At the r2SCAN level, Ga$_3$Pd [Cmcm, orthorhombic] shows a plasma frequency of 5.78 eV, a rms Fermi velocity of 9.51 ×10⁵ m/s, a resistivity times mean free path of 14.5 ×10⁻¹⁶ Ω m², a lowest plasma frequency of 5.13 eV, a highest plasma frequency of 6.83 eV and a resistivity times mean free path along best axis of 10.5 ×10⁻¹⁶ Ω m². At the r2SCAN level, CuPt$_2$Co [R-3m, rhombohedral] shows a plasma frequency of 6.93 eV, a rms Fermi velocity of 5.76 ×10⁵ m/s, a resistivity times mean free path of 6.88 ×10⁻¹⁶ Ω m², a lowest plasma frequency of 5.14 eV, a highest plasma frequency of 7.67 eV and a resistivity times mean free path along best axis of 5.56 ×10⁻¹⁶ Ω m². According to r2SCAN, Au$_2$ScCa$_2$ [P4/mbm, tetragonal] has a plasma frequency of 2.60 eV, a rms Fermi velocity of 2.93 ×10⁵ m/s, a resistivity times mean free path of 23.6 ×10⁻¹⁶ Ω m², a lowest plasma frequency of 2.36 eV, a highest plasma frequency of 3.03 eV and a resistivity times mean free path along best axis of 17.9 ×10⁻¹⁶ Ω m². At the r2SCAN level, MgHf2Zn3 [P4/mmm] shows a plasma frequency of 4.59 eV, a rms Fermi velocity of 4.62 ×10⁵ m/s, a resistivity times mean free path of 11.9 ×10⁻¹⁶ Ω m², a lowest plasma frequency of 3.86 eV, a highest plasma frequency of 4.91 eV and a resistivity times mean free path along best axis of 10.4 ×10⁻¹⁶ Ω m². According to r2SCAN, Cu$_3$IrY$_2$Ge$_4$ [P-4m2, tetragonal] has a plasma frequency of 4.46 eV, a rms Fermi velocity of 6.30 ×10⁵ m/s, a resistivity times mean free path of 16.6 ×10⁻¹⁶ Ω m², a lowest plasma frequency of 4.07 eV, a highest plasma frequency of 4.65 eV and a resistivity times mean free path along best axis of 15.4 ×10⁻¹⁶ Ω m². According to r2SCAN, RuCo$_3$Zr$_4$ [Pmmm, orthorhombic] has a plasma frequency of 4.47 eV, a rms Fermi velocity of 4.76 ×10⁵ m/s, a resistivity times mean free path of 12.7 ×10⁻¹⁶ Ω m², a lowest plasma frequency of 4.21 eV, a highest plasma frequency of 4.66 eV and a resistivity times mean free path along best axis of 11.9 ×10⁻¹⁶ Ω m². According to r2SCAN, V2H [I41/amd] has a plasma frequency of 5.11 eV, a rms Fermi velocity of 3.67 ×10⁵ m/s, a resistivity times mean free path of 7.77 ×10⁻¹⁶ Ω m², a lowest plasma frequency of 4.39 eV, a highest plasma frequency of 5.44 eV and a resistivity times mean free path along best axis of 6.97 ×10⁻¹⁶ Ω m². According to r2SCAN, Al$_4$Ga$_3$AuLa$_2$ [P-4m2, tetragonal] has a plasma frequency of 2.82 eV, a rms Fermi velocity of 5.02 ×10⁵ m/s, a resistivity times mean free path of 37.3 ×10⁻¹⁶ Ω m², a lowest plasma frequency of 1.61 eV, a highest plasma frequency of 3.26 eV and a resistivity times mean free path along best axis of 29.2 ×10⁻¹⁶ Ω m². At the r2SCAN level, Sn$_3$CuY$_2$ [Fmmm, orthorhombic] shows a plasma frequency of 3.06 eV, a rms Fermi velocity of 5.23 ×10⁵ m/s, a resistivity times mean free path of 29.0 ×10⁻¹⁶ Ω m², a lowest plasma frequency of 2.64 eV, a highest plasma frequency of 3.52 eV and a resistivity times mean free path along best axis of 23.6 ×10⁻¹⁶ Ω m². At the r2SCAN level, Fe$_9$NbSc$_2$ [R-3m, rhombohedral] shows a plasma frequency of 3.14 eV, a rms Fermi velocity of 3.22 ×10⁵ m/s, a resistivity times mean free path of 17.3 ×10⁻¹⁶ Ω m², a lowest plasma frequency of 2.83 eV, a highest plasma frequency of 3.28 eV and a resistivity times mean free path along best axis of 15.7 ×10⁻¹⁶ Ω m². According to r2SCAN, PdRu$_2$La$_5$ [I4/mcm, tetragonal] has a plasma frequency of 2.52 eV, a rms Fermi velocity of 3.11 ×10⁵ m/s, a resistivity times mean free path of 25.7 ×10⁻¹⁶ Ω m², a lowest plasma frequency of 2.31 eV, a highest plasma frequency of 2.90 eV and a resistivity times mean free path along best axis of 19.9 ×10⁻¹⁶ Ω m². According to r2SCAN, Zr2VSi2 [P4/mbm] has a plasma frequency of 1.89 eV, a rms Fermi velocity of 2.04 ×10⁵ m/s, a resistivity times mean free path of 31.9 ×10⁻¹⁶ Ω m², a lowest plasma frequency of 1.84 eV, a highest plasma frequency of 2.00 eV and a resistivity times mean free path along best axis of 28.1 ×10⁻¹⁶ Ω m².